First-principles data

According to r2SCAN, Mn on Te's site in alpha-TeO2 (space group P41212) has a Bader charge of the Mn atom in charge state +3 of 2.08 e, a Bader charge of the Mn atom in charge state +2 of 2.04 e, a Bader charge of the Mn atom in charge state 0 of 1.92 e, a Bader charge of the Mn atom in charge state -1 of 1.77 e and a Bader charge of the Mn atom in charge state -2 of 1.54 e. At the r2SCAN level, a Mn interstitial in ordered Hf0.5Zr0.5O2 (space group No. 65) shows a Bader charge of the Mn atom in charge state +4 of 1.94 e, a Bader charge of the Mn atom in charge state +3 of 1.73 e, a Bader charge of the Mn atom in charge state +2 of 1.43 e, a Bader charge of the Mn atom in charge state +1 of 1.13 e and a Bader charge of the Mn atom in charge state -3 of -0.16 e. At the r2SCAN+rVV10 level, a top Mn atom (originally bonded to 5 Cl) carrying 1 NMe3 on (10-14) MnCl2 surface (1.58 nm² supercell) shows a Mn Bader charge of 1.43 e, a Q_Bader(ligands, total) of 0.08 e, an outward shift of the Mn atom of 0.48 Å, a smallest bond length linking the manganese atom to the surface of 2.48 Å and a number of surface atoms still bonded to the Mn atom of 5.